Calculated properties

Q: What does r2SCAN meta-GGA give for orthorhombic lutetium tungstate?
A: The high-frequency dielectric constant is 2.75, the min ω$_{opt}$(Γ) is 30 cm-1 and the highest Γ-point phonon frequency including LO–TO splitting is 1023 cm-1.

Task: estimate the r2SCAN meta-GGA result for K$_2$Au$_3$ (Immm).
Answer: ρ$_{ph}$(300 K) along the best-conducting direction (r2SCAN) 10.12 uOhm cm, resistivity ratio of the least conductive to the most conductive direction at the r2SCAN level 5.95, phonon-limited resistivity at 77 K from the Ziman formula (r2SCAN) 3.77 uOhm cm, r2SCAN relative temperature coefficient of the electron-phonon resistivity, d(ln ρ)/dT, at 300 K 0.338 % per K, Drude mean free time of electrons at 300 K from the r2SCAN functional 16.4 fs and unscreened plasma frequency ω$_p$ from the r²SCAN functional 4.28 eV

Q: What does DFT (PBEsol) give for Hf$_5$Ir$_3$B(0001) (P6$_3$/mcm)?
A: The work function φ is 3.6 eV.

Q: What does HSE06 hybrid DFT give for BaSrPbSi$_3$O$_9$ (P$\bar{1}$) (temperature: 300)?
A: The lattice thermal conductivity along the c axis at 300 K (BTE, HSE06) is 1.76 W/(m K).

Task: estimate the Boltzmann equation in PET-MAD, on a structure that the potential relaxed and DFT didn't result for cristobalite-type boron orthophosphate (temperature: 300).
Answer: average phonon thermal conductivity at 300 K from Boltzmann transport with an ML potential 45.04 W/(m K), largest principal value of the lattice thermal conductivity tensor at 300 K (machine learning interatomic potential, phonon BTE) 47.51 W/(m K), MLIP-BTE phonon thermal conductivity at 300 K, minimised over all directions 40.08 W/(m K), κ$_{ph}$ anisotropy ratio (max/min, 300 K, MLFF + BTE) 1.19, MLIP-BTE average κ$_{lat}$ at 300 K with no isotope scattering 45.24 W/(m K) and phonon ⟨Γ/ω⟩ at 300 K (MLIP, BTE) 0.73 %

Task: estimate the phonons alone in r²SCAN, at 300 K result for MgAg3 (P63/mmc) (spin-orbit: if heavy).
Answer: resistivity due to phonon scattering at 300 K, calculated with the r2SCAN functional and any correction for spin-orbit interaction 3.27 uOhm cm and electronic mean free path ℓ at T = 300 K from r²SCAN, with any spin–orbit coupling correction included 32.2 nm

Q: What does HSE06 hybrid DFT give for α-sodium aluminum dioxide?
A: The theoretical energy band gap is 6.9 eV.

Task: estimate the r²SCAN+rVV10 result for NaMgAs (P4/nmm).
Answer: modulus of rigidity 23 GPa and Young's modulus E 58 GPa